{"formula": "amorphous InGaZnO4 of low density (4.75 g/cm³)", "case": "O atom (neighbours Zn at 2.05 Å (which has 5 O), In at 2.18 Å (5 O), In at 2.21 Å (6 O), In at 2.31 Å (6 O)), defect-free, quenched sample 1, rearranged to a lower form, 1 eV broadening, energy scale calibrated to ZnO's measured peak", "xc": "r²SCAN with a full core hole", "remark": "not checked against measurements; a learned potential made the glass", "O K-edge absorption intensity at the top of peak 1 of 2 (as a cross section) [Mb]": 1.41, "maximum cross-section σ_max of O K-edge absorption peak 2 of 2 [Mb]": 0.77}